Calculated properties

gaseous HNSi (name: iminosilylene) was studied in CCSD(T)//ωB97X-D3(BJ) (remark: not checked against measurements; more diffuse functions might bind the anion more; the ion is at best metastable), where its anion vertical detachment energy equals 0.19 eV.

Within r2SCAN meta-GGA, an O atom (neighbours Zn at 1.98 Å (which has 4 O), Zn at 2.01 Å (4 O), In at 2.15 Å (5 O), In at 2.33 Å (4 O); 3.18 Å from the defect) at an O vacancy (charge +1; the missing O was bonded to 1 In and 3 Zn; nearest metals Zn at 1.9 Å, Zn at 2.5 Å, In at 2.5 Å, Zn at 2.7 Å and Zn at 3.0 Å) in a-InZnO (In:Zn = 1:2) (remark: not checked against measurements; a learned potential made the glass; this form is never the stable one in HSE06) is found to have an isotropic ¹⁷O hyperfine coupling of -81.0 MHz, a principal ¹⁷O hyperfine value (smallest in size) of -63.0 MHz, a principal ¹⁷O hyperfine value (middle in size) of -63.0 MHz and a principal ¹⁷O hyperfine value (largest in size) of -117 MHz.

Within r2SCAN+rVV10, a T-phase (P42/nmc) HfO₂ (101) film with 6 layers of metal ions and vacuum on both sides (indexing cell 3.6 × 3.6 × 5.2 Å, adsorbates: none, defects per 45 Å² cell: 2 Sc_Hf and 1 V_O, dopant location: middle layers) (remark: not checked against measurements; includes the doped film's leaving its phase) is found to have a solution energy (taking up bixbyite Sc2O3 and giving off monoclinic HfO2) of -0.211 eV per Sc and a magnitude of the change on doping in the vacuum-level step of 0.22 eV.

An N atom (in C6H19HfN4; bonded to 2 H and N; accepting an H bond from N) of the adsorbed product of the step N-Hf(NEtMe)3* + N2H4 → N-Hf(NEtMe)2(NHNH2)* + HNEtMe (earlier: Hf(NEtMe)4 binds at N-H and loses NEtMe as HNEtMe) on β-Si₃N₄ (0001) with surface densities of 6.0 nm⁻² for NH₂ and 6.0 nm⁻² for NH (θ = 0.67 nm⁻²) was studied in r2SCAN+rVV10 (remark: the product may have lower forms), where its bond length N-H equals 1.02 Å, its bond length N-N equals 1.43 Å, its hydrogen-bond length from H to its acceptor (accepted from N) equals 1.94 Å and its height above the adsorbate-free surface's top heavy atom equals 1.7 Å.